## tetragonal V7WMo4Pd4 [I4mm]
PET-MAD-S 1.6 (machine-learned potential) results
formation energy per atom: -0.20 eV per atom

## monoclinic NbWMo2C2 [P21]
HSE06 hybrid DFT results
remark: doubtful: it includes the strain energy of another functional's geometry
formation energy per atom: -0.28 eV per atom